crystal	symmetry	case	functional	remark	result
Cu4In3GaO8	P2/m, no. 10	-	DFT (PBE)	doubtful: it includes the strain energy of another functional's geometry	formation energy -1.1 eV/atom
CuCrS2	R3m	+3% biaxial strain in the (0001) plane	r2SCAN meta-GGA	-	strain normal to the (0001) plane -1.790 %